Simulation summary

tetragonal Pd4PtInP [P4/mmm] / PBEsol / bulk resistivity at room temperature: 12.7 uOhm cm
SrHf3P4 [R-3m] / PBEsol / bulk resistivity at room temperature: 41.3 uOhm cm